the reaction of Si(CH3)4 with Si2H6 to form CH3Si(CH3)2SiH3 and SiH3CH3 in the gas phase was studied in transition-state theory with Eckart tunneling on ωB97M-V//ωB97X-D3(BJ) (remark: not checked against measurements), where its log10 of the rate constant in cm³ molecule⁻¹ s⁻¹ (100 °C, high-pressure limit) equals -63.5, its log10 of the rate constant in cm³ molecule⁻¹ s⁻¹ (200 °C, high-pressure limit) equals -53.2, its log10 of the rate constant in cm³ molecule⁻¹ s⁻¹ (300 °C, high-pressure limit) equals -46.4 and its log10 of the rate constant in cm³ molecule⁻¹ s⁻¹ (400 °C, high-pressure limit) equals -41.6. Within transition-state theory with Eckart tunneling on r2SCAN-D4//ωB97X-D3(BJ), the gas-phase protolysis NiCp2 + HCOOH → Ni(HCOO)Cp + CpH (remark: the same calculation in ωB97M-V missed its lab check on rates) is found to have a log10 of the rate constant in cm³ molecule⁻¹ s⁻¹ (100 °C, high-pressure limit) of -20.6, a log10 of the rate constant in cm³ molecule⁻¹ s⁻¹ (200 °C, high-pressure limit) of -19.1, a log10 of the rate constant in cm³ molecule⁻¹ s⁻¹ (300 °C, high-pressure limit) of -18.2 and a log10 of the rate constant in cm³ molecule⁻¹ s⁻¹ (400 °C, high-pressure limit) of -17.5. Within transition-state theory with Eckart tunneling on ωB97M-V//ωB97X-D3(BJ), the gas-phase abstraction Pt(acac)2 + H → Pt(CH3C(O)CHC(CH2)O)(acac) + H2 (acac: acetylacetonate) (remark: not checked against measurements) is found to have a log10 of the rate constant in cm³ molecule⁻¹ s⁻¹ (100 °C, high-pressure limit) of -14.3, a log10 of the rate constant in cm³ molecule⁻¹ s⁻¹ (200 °C, high-pressure limit) of -13.4, a log10 of the rate constant in cm³ molecule⁻¹ s⁻¹ (300 °C, high-pressure limit) of -12.9 and a log10 of the rate constant in cm³ molecule⁻¹ s⁻¹ (400 °C, high-pressure limit) of -12.4. the reaction of TaCl5 with SiH4 to form Ta(SiH3)Cl4 and HCl in the gas phase was studied in transition-state theory with Eckart tunneling on ωB97M-V//ωB97X-D3(BJ) (remark: not checked against measurements), where its log10 of the rate constant in cm³ molecule⁻¹ s⁻¹ (100 °C, high-pressure limit) equals -33.6, its log10 of the rate constant in cm³ molecule⁻¹ s⁻¹ (200 °C, high-pressure limit) equals -29.1, its log10 of the rate constant in cm³ molecule⁻¹ s⁻¹ (300 °C, high-pressure limit) equals -26.1 and its log10 of the rate constant in cm³ molecule⁻¹ s⁻¹ (400 °C, high-pressure limit) equals -23.9. Within transition-state theory with Eckart tunneling on ωB97M-V//ωB97X-D3(BJ), the gas-phase ligand exchange Pt(CH3)3Cp + SiH2Cl2 → Pt(CH3)2CpCl + SiH2ClCH3 (remark: not checked against measurements; part of the path wasn't followed, so the barrier may be higher) is found to have a log10 of the rate constant in cm³ molecule⁻¹ s⁻¹ (100 °C, high-pressure limit) of -40.0, a log10 of the rate constant in cm³ molecule⁻¹ s⁻¹ (200 °C, high-pressure limit) of -35.0, a log10 of the rate constant in cm³ molecule⁻¹ s⁻¹ (300 °C, high-pressure limit) of -31.6 and a log10 of the rate constant in cm³ molecule⁻¹ s⁻¹ (400 °C, high-pressure limit) of -29.3. Within transition-state theory with Eckart tunneling on ωB97M-V//ωB97X-D3(BJ), the gas-phase ligand exchange Ir(EtCp)(chd) + Al(CH3)3 → Ir(CH3)(chd) + Al(EtCp)(CH3)2 (chd: 1,3-cyclohexadiene) (remark: not checked against measurements; in ωB97M-V at 300 °C it's limited by the products' separation, so only an upper bound) is found to have a log10 of the rate constant in cm³ molecule⁻¹ s⁻¹ (100 °C, high-pressure limit) of -34.7, a log10 of the rate constant in cm³ molecule⁻¹ s⁻¹ (200 °C, high-pressure limit) of -29.0, a log10 of the rate constant in cm³ molecule⁻¹ s⁻¹ (300 °C, high-pressure limit) of -25.6 and a log10 of the rate constant in cm³ molecule⁻¹ s⁻¹ (400 °C, high-pressure limit) of -23.9. the gas-phase abstraction Cu(acac)2 + H → Cu(CH3C(O)CHC(CH2)O)(acac) + H2 (acac: acetylacetonate) was studied in transition-state theory with Eckart tunneling on r2SCAN-D4//ωB97X-D3(BJ) (remark: not checked against measurements), where its log10 of the rate constant in cm³ molecule⁻¹ s⁻¹ (100 °C, high-pressure limit) equals -10.5, its log10 of the rate constant in cm³ molecule⁻¹ s⁻¹ (200 °C, high-pressure limit) equals -10.4, its log10 of the rate constant in cm³ molecule⁻¹ s⁻¹ (300 °C, high-pressure limit) equals -10.3 and its log10 of the rate constant in cm³ molecule⁻¹ s⁻¹ (400 °C, high-pressure limit) equals -10.2. the gas-phase silylation Nb(CH3O)5 + SiH4 → Nb(CH3O)4(SiH3) + CH3OH was studied in transition-state theory with Eckart tunneling on PW6B95-D3(BJ)//ωB97X-D3(BJ) (remark: not checked against measurements), where its log10 of the rate constant in cm³ molecule⁻¹ s⁻¹ (100 °C, high-pressure limit) equals -31.0, its log10 of the rate constant in cm³ molecule⁻¹ s⁻¹ (200 °C, high-pressure limit) equals -27.3, its log10 of the rate constant in cm³ molecule⁻¹ s⁻¹ (300 °C, high-pressure limit) equals -24.9 and its log10 of the rate constant in cm³ molecule⁻¹ s⁻¹ (400 °C, high-pressure limit) equals -23.1. Within transition-state theory with Eckart tunneling on PW6B95-D3(BJ)//ωB97X-D3(BJ), the gas-phase reaction of CoCl2 with HCl giving the oxidative-addition product CoHCl3 (remark: the same calculation in ωB97M-V missed its lab check on rates; in ωB97M-V at 300 °C it's limited by the product's own Gibbs energy, so only an upper bound; spin-contaminated; a species has a lower, rearranged form; needs a change of spin, so may be far slower; may be far slower at low pressure; a path in another spin may be far faster) is found to have a log10 of the rate constant in cm³ molecule⁻¹ s⁻¹ (100 °C, doublet path, high-pressure limit) of -41.5, a log10 of the rate constant in cm³ molecule⁻¹ s⁻¹ (200 °C, doublet path, high-pressure limit) of -35.2, a log10 of the rate constant in cm³ molecule⁻¹ s⁻¹ (300 °C, doublet path, high-pressure limit) of -31.1 and a log10 of the rate constant in cm³ molecule⁻¹ s⁻¹ (400 °C, doublet path, high-pressure limit) of -28.2. the gas-phase protolysis Zn(C2H5)2 + HCOOH → Zn(C2H5)(HCOO) + C2H6 was studied in transition-state theory with Eckart tunneling on PW6B95-D3(BJ)//ωB97X-D3(BJ) (remark: the same calculation in ωB97M-V missed its lab check on rates), where its log10 of the rate constant in cm³ molecule⁻¹ s⁻¹ (100 °C, high-pressure limit) equals -15.4, its log10 of the rate constant in cm³ molecule⁻¹ s⁻¹ (200 °C, high-pressure limit) equals -15.3, its log10 of the rate constant in cm³ molecule⁻¹ s⁻¹ (300 °C, high-pressure limit) equals -15.2 and its log10 of the rate constant in cm³ molecule⁻¹ s⁻¹ (400 °C, high-pressure limit) equals -15.1. Within transition-state theory with Eckart tunneling on PBE0-D3(BJ)//ωB97X-D3(BJ), the gas-phase reaction Si(CH3)3(OCH3) + Si(OOH)(OSiH3)3 → Si(CH3)3(OOSi(OSiH3)3) + CH3OH (second reactant: a molecular model of a hydroperoxide; surface modeled: silica) (remark: not checked against measurements) is found to have a log10 of the rate constant in cm³ molecule⁻¹ s⁻¹ (100 °C, high-pressure limit) of -30.0, a log10 of the rate constant in cm³ molecule⁻¹ s⁻¹ (200 °C, high-pressure limit) of -27.4, a log10 of the rate constant in cm³ molecule⁻¹ s⁻¹ (300 °C, high-pressure limit) of -25.7 and a log10 of the rate constant in cm³ molecule⁻¹ s⁻¹ (400 °C, high-pressure limit) of -24.5. the gas-phase abstraction Ir(acac)(CO)2 + Cl → Ir(CH3C(O)CHC(CH2)O)(CO)2 + HCl (acac: acetylacetonate) was studied in transition-state theory with Eckart tunneling on PW6B95-D3(BJ)//ωB97X-D3(BJ) (remark: not checked against measurements; the pair may be trapped as a complex), where its log10 of the rate constant in cm³ molecule⁻¹ s⁻¹ (100 °C, high-pressure limit) equals -9.6, its log10 of the rate constant in cm³ molecule⁻¹ s⁻¹ (200 °C, high-pressure limit) equals -9.8, its log10 of the rate constant in cm³ molecule⁻¹ s⁻¹ (300 °C, high-pressure limit) equals -10.1 and its log10 of the rate constant in cm³ molecule⁻¹ s⁻¹ (400 °C, high-pressure limit) equals -10.2. Within transition-state theory with Eckart tunneling on CCSD(T)//ωB97X-D3(BJ), the gas-phase ligand exchange GeCl4 + SiH3N(CH3)2 → GeCl3N(CH3)2 + SiH3Cl (remark: not checked against measurements; part of the path wasn't followed, so the barrier may be higher; its basis overbinds saddles with such heavy atoms, so the barrier is probably too low) is found to have a log10 of the rate constant in cm³ molecule⁻¹ s⁻¹ (100 °C, high-pressure limit) of -23.9, a log10 of the rate constant in cm³ molecule⁻¹ s⁻¹ (200 °C, high-pressure limit) of -22.2, a log10 of the rate constant in cm³ molecule⁻¹ s⁻¹ (300 °C, high-pressure limit) of -21.1 and a log10 of the rate constant in cm³ molecule⁻¹ s⁻¹ (400 °C, high-pressure limit) of -20.3. the gas-phase reaction HfCp2Cl2 + cyclo[NHSiH2NHSiH2] → Hf(NHSiH2NHSiH2(cyclo[CHCHCHCHCH]))CpCl2 (second reactant: a molecular model of a silazane ring of two Si; surface modeled: silicon nitride) was studied in transition-state theory with Eckart tunneling on r2SCAN-D4//ωB97X-D3(BJ) (remark: not checked against measurements; a structure keeps a stray imaginary mode), where its log10 of the rate constant in cm³ molecule⁻¹ s⁻¹ (100 °C, high-pressure limit) equals -28.5, its log10 of the rate constant in cm³ molecule⁻¹ s⁻¹ (200 °C, high-pressure limit) equals -25.9, its log10 of the rate constant in cm³ molecule⁻¹ s⁻¹ (300 °C, high-pressure limit) equals -24.1 and its log10 of the rate constant in cm³ molecule⁻¹ s⁻¹ (400 °C, high-pressure limit) equals -22.9. Within transition-state theory with Eckart tunneling on r2SCAN-D4//ωB97X-D3(BJ), the Al(CH3)2 + NH3 abstraction channel of the gas-phase AlH(CH3)2 + NH2 reaction (remark: in ωB97M-V at 300 °C it's limited by collisions, so only an upper bound; overstated, as the saddle lies below the reactants) is found to have a log10 of the rate constant in cm³ molecule⁻¹ s⁻¹ (100 °C, high-pressure limit) of -9.2, a log10 of the rate constant in cm³ molecule⁻¹ s⁻¹ (200 °C, high-pressure limit) of -9.2, a log10 of the rate constant in cm³ molecule⁻¹ s⁻¹ (300 °C, high-pressure limit) of -9.1 and a log10 of the rate constant in cm³ molecule⁻¹ s⁻¹ (400 °C, high-pressure limit) of -9.1. the reaction of SiH2Cl2 with Si2H6 to form SiH3SiHCl2 and SiH4 in the gas phase was studied in transition-state theory with Eckart tunneling on PBE0-D3(BJ)//ωB97X-D3(BJ) (remark: not checked against measurements), where its log10 of the rate constant in cm³ molecule⁻¹ s⁻¹ (100 °C, high-pressure limit) equals -46.5, its log10 of the rate constant in cm³ molecule⁻¹ s⁻¹ (200 °C, high-pressure limit) equals -39.7, its log10 of the rate constant in cm³ molecule⁻¹ s⁻¹ (300 °C, high-pressure limit) equals -35.3 and its log10 of the rate constant in cm³ molecule⁻¹ s⁻¹ (400 °C, high-pressure limit) equals -32.2. the gas-phase reaction Si(CH3)3(N(CH3)2) + SiCl(OSiH3)3 → SiCl(CH3)3 + Si(OSiH3)3(N(CH3)2) (second reactant: a molecular model of a chloride; surface modeled: silica) was studied in transition-state theory with Eckart tunneling on ωB97M-V//ωB97X-D3(BJ) (remark: not checked against measurements; part of the path wasn't followed, so the barrier may be higher), where its log10 of the rate constant in cm³ molecule⁻¹ s⁻¹ (100 °C, high-pressure limit) equals -32.2, its log10 of the rate constant in cm³ molecule⁻¹ s⁻¹ (200 °C, high-pressure limit) equals -29.4, its log10 of the rate constant in cm³ molecule⁻¹ s⁻¹ (300 °C, high-pressure limit) equals -27.5 and its log10 of the rate constant in cm³ molecule⁻¹ s⁻¹ (400 °C, high-pressure limit) equals -26.1. Within transition-state theory with Eckart tunneling on PW6B95-D3(BJ)//ωB97X-D3(BJ), the gas-phase silylation Ir(MeCp)(cod) + SiH4 → Ir(SiH3)(cod) + MeCpH (MeCpH: 1-methylcyclopentadiene, cod: 1,5-cyclooctadiene) (remark: not checked against measurements; in ωB97M-V at 300 °C it's limited by the products' separation, so only an upper bound) is found to have a log10 of the rate constant in cm³ molecule⁻¹ s⁻¹ (100 °C, high-pressure limit) of -33.8, a log10 of the rate constant in cm³ molecule⁻¹ s⁻¹ (200 °C, high-pressure limit) of -28.2, a log10 of the rate constant in cm³ molecule⁻¹ s⁻¹ (300 °C, high-pressure limit) of -25.4 and a log10 of the rate constant in cm³ molecule⁻¹ s⁻¹ (400 °C, high-pressure limit) of -23.6. the gas-phase reaction MoO2Br2 + SiH3NHSiH3 → MoO2(N(SiH3)2)Br + HBr (second reactant: a molecular model of an imide bridge; surface modeled: silicon nitride) was studied in transition-state theory with Eckart tunneling on r2SCAN-D4//ωB97X-D3(BJ) (remark: not checked against measurements), where its log10 of the rate constant in cm³ molecule⁻¹ s⁻¹ (100 °C, high-pressure limit) equals -24.0, its log10 of the rate constant in cm³ molecule⁻¹ s⁻¹ (200 °C, high-pressure limit) equals -22.2, its log10 of the rate constant in cm³ molecule⁻¹ s⁻¹ (300 °C, high-pressure limit) equals -21.0 and its log10 of the rate constant in cm³ molecule⁻¹ s⁻¹ (400 °C, high-pressure limit) equals -20.1. the gas-phase protolysis SiCl4 + HCOOH → SiCl3OCHO + HCl was studied in transition-state theory with Eckart tunneling on PBE0-D3(BJ)//ωB97X-D3(BJ) (remark: the same calculation in ωB97M-V missed its lab check on rates), where its log10 of the rate constant in cm³ molecule⁻¹ s⁻¹ (100 °C, high-pressure limit) equals -24.7, its log10 of the rate constant in cm³ molecule⁻¹ s⁻¹ (200 °C, high-pressure limit) equals -22.5, its log10 of the rate constant in cm³ molecule⁻¹ s⁻¹ (300 °C, high-pressure limit) equals -21.1 and its log10 of the rate constant in cm³ molecule⁻¹ s⁻¹ (400 °C, high-pressure limit) equals -20.1. Within transition-state theory with Eckart tunneling on PBE0-D3(BJ)//ωB97X-D3(BJ), the gas-phase abstraction Ni(tmeda)Cl2 + CH3 → Ni(tmeda)Cl + CH3Cl (tmeda: tetramethylethylenediamine) (remark: not checked against measurements; spin-contaminated; a far lower saddle may exist) is found to have a log10 of the rate constant in cm³ molecule⁻¹ s⁻¹ (100 °C, high-pressure limit) of -22.7, a log10 of the rate constant in cm³ molecule⁻¹ s⁻¹ (200 °C, high-pressure limit) of -20.8, a log10 of the rate constant in cm³ molecule⁻¹ s⁻¹ (300 °C, high-pressure limit) of -19.6 and a log10 of the rate constant in cm³ molecule⁻¹ s⁻¹ (400 °C, high-pressure limit) of -18.7. the gas-phase addition pathway from MoO2I2 + SiH4 to MoH(O)(SiH3O)I2 was studied in transition-state theory with Eckart tunneling on PW6B95-D3(BJ)//ωB97X-D3(BJ) (remark: not checked against measurements; may be far slower at low pressure), where its log10 of the rate constant in cm³ molecule⁻¹ s⁻¹ (100 °C, high-pressure limit) equals -24.3, its log10 of the rate constant in cm³ molecule⁻¹ s⁻¹ (200 °C, high-pressure limit) equals -22.0, its log10 of the rate constant in cm³ molecule⁻¹ s⁻¹ (300 °C, high-pressure limit) equals -20.5 and its log10 of the rate constant in cm³ molecule⁻¹ s⁻¹ (400 °C, high-pressure limit) equals -19.4. Within transition-state theory with Eckart tunneling on r2SCAN-D4//ωB97X-D3(BJ), the gas-phase reaction HfCp2Cl2 + cyclo[NHSiH2NHSiH2] → Hf(NHSiH2NHSiH2Cl)Cp2Cl (second reactant: a molecular model of a silazane ring of two Si; surface modeled: silicon nitride) (remark: not checked against measurements; a structure keeps a stray imaginary mode) is found to have a log10 of the rate constant in cm³ molecule⁻¹ s⁻¹ (100 °C, high-pressure limit) of -19.7, a log10 of the rate constant in cm³ molecule⁻¹ s⁻¹ (200 °C, high-pressure limit) of -19.0, a log10 of the rate constant in cm³ molecule⁻¹ s⁻¹ (300 °C, high-pressure limit) of -18.6 and a log10 of the rate constant in cm³ molecule⁻¹ s⁻¹ (400 °C, high-pressure limit) of -18.2. the MoO2Cl + SiCl4 abstraction channel of the gas-phase MoO2Cl2 + SiCl3 reaction was studied in transition-state theory with Eckart tunneling on r2SCAN-D4//ωB97X-D3(BJ) (remark: not checked against measurements; overstated, as the saddle lies below the reactants), where its log10 of the rate constant in cm³ molecule⁻¹ s⁻¹ (100 °C, high-pressure limit) equals -15.8, its log10 of the rate constant in cm³ molecule⁻¹ s⁻¹ (200 °C, high-pressure limit) equals -15.8, its log10 of the rate constant in cm³ molecule⁻¹ s⁻¹ (300 °C, high-pressure limit) equals -15.7 and its log10 of the rate constant in cm³ molecule⁻¹ s⁻¹ (400 °C, high-pressure limit) equals -15.6.